First-principles data

Calculations on CaBeGe (P4/nmm) with GGA-PBE yield a bulk modulus K of 57 GPa. Calculations on AgFeF4 (R-3) with r²SCAN yield a largest atomic magnetic moment of 4.00 μB, a saturation magnetic polarisation J_s of 0.00 T and a magnetic energy difference ΔE = E_other − E_FM (lowest-energy other order) of -125 meV per magnetic atom. Calculations on Rb2Gd3AsS4 (P63/mmc) with GGA-PBE yield a heat of formation of -1.8 eV/atom. Calculations on KSn2Cl5 (I4/mcm) with HSE06+D3 yield a magnetization M of 0.0 μ_B/atom. Calculations on Sc3Co2NiC3 (Ama2) with r²SCAN yield a density of 4.93 g/cm^3, an E_compound − E_competing phases of 53 meV/atom, an atomization energy per atom of 5.86 eV/atom and an electronic density of states at the Fermi level N(E_F) of 0.33 per eV per atom. With GGA-PBE, we obtain for half-Heusler HoPdSb a volume per atom of 24 Å³/atom. Calculations on LiMnF4 (C2/m) with r²SCAN yield a calculated energy gap of 1.6 eV. With GGA-PBE, we obtain for Heusler Pd2ZrSn a heat of formation of -0.7 eV/atom.